Calculated properties

formula  space group  theory  remark  highest phonon wavenumber at q = 0 (without LO–TO splitting) [cm^-1]
C8H10FeO4  P-1  r2SCAN+rVV10  without LO-TO splitting  3072
InAl3Te4  P63mc  r2SCAN+rVV10  without LO-TO splitting  433
SrInAlF6  P312  r2SCAN  has imaginary modes; without LO-TO splitting  555
SrSnO3  R-3  r2SCAN  without LO-TO splitting  618
Y2SnF8  C2/m  r2SCAN  has imaginary modes; without LO-TO splitting  451
Han purple (BaCuSi2O6)  I4/mmm  r2SCAN  has imaginary modes; without LO-TO splitting  1099
Bi4V2O11  P-1  r2SCAN  without LO-TO splitting  906
FeZrCl6  C2/c  r2SCAN+U+rVV10  has imaginary modes; without LO-TO splitting  357
BaYAgO3  P21/m  r2SCAN  without LO-TO splitting  583
L12 Mn3Ge  Pm-3m  r2SCAN  without LO-TO splitting  277
HoScO3  Pnma  r2SCAN  without LO-TO splitting  671
YMgAg  P-62m  r2SCAN  without LO-TO splitting  253